Computed values

We ran r²SCAN+rVV10 on a loss peak (mostly the O-H stretch of weakly hydrogen-bonded OH bonded to Si; the higher in wavenumber of 2 such) in the infrared difference spectrum (after less before, reacting groups only, field normal to the surface, 20 cm-1 line width) of the step O-H* + Si(nPr)Cl3 → O-Si(nPr)Cl2* + HCl on (101) surface of α-cristobalite SiO2 with 4.9 Q³ silanols/nm² (1.6 nm² cell) (remark: such values missed their lab check in r2SCAN+rVV10; the product may have lower forms) and found that its harmonic wavenumber is 3777 cm-1.